DFT results

[r2SCAN molecular dynamics] initially adsorbate-free Al(111) slab with F added at an areal density of 7.3 nm⁻², recoil ejection of AlF from the surface, 0.83 nm² cell, 0 K, one simulation of a 9.413 eV kick along the outward normal to the whole AlF unit, which is anchored by 3 Al-F bonds and whose Al sits 1.58 Å below the top atom: rise of the AlF (at 129.48 fs) = 3.51 Å